[r2SCAN+rVV10] O1 S1 Sb2 Se1 (space group C2/m, #12): net magnetic moment μ = 0.0 μB per atom
[r2SCAN] Ba2 Mn1 O4 (space group I4/mmm, #139): theoretical smallest direct gap = 0.75 eV
[HSE06] Cd2 O4 Si1 (space group Pnma, #62): volume per atom = 16 Å³/atom
[r2SCAN+rVV10] K2 S5 Si2 (space group C2/c, #15): volume per atom = 25 Å³/atom
[r2SCAN+U] Cd1 O10 P2 V2 (space group Fdd2, #43): shear modulus G = 72 GPa, modulus of elasticity = 184 GPa
[r2SCAN] Si3 Y1 (space group I4/mmm, #139): density = 4.07 g cm⁻³, energy relative to the most stable decomposition products = 161 meV/atom, cohesive energy Ec = 4.85 eV per atom, DOS at the Fermi level = 0.34 per eV per atom
[r2SCAN] LiPN2 (space group I-42d): ΔEf = -1.0 eV per atom
[r2SCAN] S6 Sc5 (space group C2/m, #12): width of the transparency window above the lowest plasmon = 0.74 eV, width of the spectral range with hyperbolic behavior = 0.00 eV, chroma C* = 31, CIELAB lightness = 34, color coordinate a* = 26, CIE b* = -17
[r2SCAN] Ba1 Mg2 O3 (space group Cmc21, #36), temperature: 300: highest principal lattice thermal conductivity (LTC) at 300 K from an r2SCAN phonon BTE calculation = 6.34 W m⁻¹ K⁻¹, κL (avg., isotopically pure, 300 K, r2SCAN-BTE) = 5.64 W m⁻¹ K⁻¹, four-phonon contribution to the total scattering rate of heat-carrying phonons at 300 K (BTE, r2SCAN) = 8.6 %, phonon mean free path at which the normalized cumulative κL reaches 0.5 (BTE with r2SCAN, T = 300 K) = 38.6 nm, BTE-calculated LTC along the a axis at 300 K using r2SCAN = 5.20 W m⁻¹ K⁻¹, lattice thermal cond. κ_latt ∥ b (T = 300 K, r2SCAN, Boltzmann eq.) = 5.16 W m⁻¹ K⁻¹
[HSE06] Cd1 Po1 (space group F-43m, #216): theoretical smallest direct gap = 0.14 eV
[r2SCAN] Cu3 Ga2 Sc1 (space group P63/mmc, #194): volume per atom = 14 Å³/atom
[HSE06] PaV3O6 (space group R3): theoretical smallest direct gap = 1.23 eV, theoretical electronic band gap Eg with SOC included = 1.21 eV
[r2SCAN+rVV10, from the Fermi surface] Ge2 La1 Ru2 (space group I4/mmm, #139): mean intraband plasma frequency = 4.05 eV
[r2SCAN] ZnSc2O4 spinel (remark: without LO-TO splitting): top zone-centre optical mode = 633 1/cm
[Boltzmann equation in the hybrid HSE06] Al1 Cd1 Cu1 Te3 (space group Cm, #8): relative coherence contribution to the lattice thermal conductivity at 300 K (BTE, HSE06) = 1.05 %, ratio of maximum to minimum directional lattice thermal conductivity at 300 K from the Boltzmann transport equation with HSE06 = 1.22, smallest eigenvalue of κ_lat (HSE06, phonon BTE, T = 300 K) = 4.76 W m⁻¹ K⁻¹, average phonon linewidth-to-frequency ratio at 300 K from the Boltzmann transport equation with HSE06 = 1.54 %, average lattice thermal conductivity at 300 K (HSE06) = 5.15 W m⁻¹ K⁻¹
[Boltzmann equation in r2SCAN+rVV10, with Ga's mass set to 137.3] InGa3As4 (space group P-43m), temperature: 300, mass of: Ga, mass: 137.3: off-diagonal share of the phonon thermal conductivity at 300 K from r2SCAN Boltzmann transport with one atomic species assigned a different mass = 1.00 %, four-phonon scattering fraction for heat-carrying modes at 300 K from the Boltzmann transport equation with r2SCAN and an altered atomic mass for one element = 18.0 %, phonon mean free path at 50% cumulative lattice thermal conductivity at 300 K (BTE, r2SCAN, one element's mass changed) = 490.1 nm, BTE-calculated LTC along the a axis at 300 K using r2SCAN with one element assigned a different mass = 30.84 W m⁻¹ K⁻¹, κl,b (300 K, BTE, r2SCAN, mass substitution on one element) = 30.84 W m⁻¹ K⁻¹, lattice thermal conductivity along the c axis at 300 K (BTE, r2SCAN, one element's mass modified) = 30.84 W m⁻¹ K⁻¹
[r2SCAN with independent particles and G0W0's gap, at long wavelengths] Ca3 Mo1 O6 (space group P21/c, #14): independent-particle birefringence Δn in the long-wavelength limit = 0.033, index of refraction n(λ → ∞) at the independent-particle level = 2.08
[r2SCAN] Ge1 Na2 O4 Zn1 (space group Pc, #7): ΔEf = -1.9 eV per atom
[r2SCAN] S4 Y3 (space group Cmmm, #65): theoretical bandgap energy = 0.0 eV
[r2SCAN] antiperovskite Mn3CuN (space group Pm-3m), (310) surface: surface energy γ = 1.7 J/m²
[r2SCAN+rVV10] Ca2 N3 V1 (space group C2/c, #15): net magnetic moment μ = 0.0 μB per atom
[r2SCAN+rVV10] Ag2 Al1 In1 Se4 (space group I-4, #82): compression modulus = 57 GPa
[r2SCAN] AgCuAl2S4 (space group I-4): density = 3.72 g cm⁻³, energy relative to the most stable decomposition products = 15 meV/atom, cohesive energy Ec = 4.15 eV per atom
[r2SCAN+U] Ba1 Nd2 Ni1 O5 (space group Immm, #71): shear modulus G = 63 GPa, modulus of elasticity = 163 GPa
[r2SCAN] Al1 Ga3 Sr2 (space group P-6m2, #187): net magnetic moment μ = 0.0 μB per atom
[r2SCAN] Al1 O5 Ti2(110) (space group Cmcm, #63): surface energy γ = 0.9 J/m²
[r2SCAN+rVV10] CsNaAg2Te2 (space group P-3m1): theoretical smallest direct gap = 1.07 eV
[r2SCAN+rVV10] Al2 Mg3 Se6 (space group R-3m, #166): interlayer sliding barrier = 1.29 meV Å⁻², energy barrier for interlayer sliding at the more resistant gap if two exist = 1.29 meV Å⁻²
[r2SCAN] DyMn2Si2 (space group I4/mmm): width of the spectral range with hyperbolic behavior = 0.00 eV, chroma C* = 3, CIELAB lightness = 74, color coordinate a* = 3, CIE b* = 0.0, smallest principal plasma frequency ħω_p = 3.18 eV
[r2SCAN] CuPdSbS3 (space group P212121): volume per atom = 20 Å³/atom
[r2SCAN+rVV10] In2GeS (space group Cmcm): compression modulus = 44 GPa
[the Boltzmann equation for a metal (on r2SCAN's electron-phonon coupling, with PBEsol's spin-orbit correction)] Ga4 Ta2 Y1 (space group I4/mmm, #139): electron λ_mfp (300 K, r2SCAN, any SOC correction applied) = 6.5 nm, phonon-limited electrical resistivity at 300 K = 35.39 μΩ·cm, 300 K resistivity of 8-nm-wide square nanowires from r2SCAN, corrected for spin-orbit interaction where applicable = 41.0 μΩ·cm, Drude relaxation time at 300 K (r2SCAN, with any spin-orbit correction) = 11.4 fs, resistivity anisotropy ρ_max/ρ_min (r2SCAN, with any spin-orbit correction) = 1.50, electrical resistivity due to phonon scattering at 300 K in the direction of highest conductivity (r²SCAN plus any spin-orbit coupling correction) = 27.55 μΩ·cm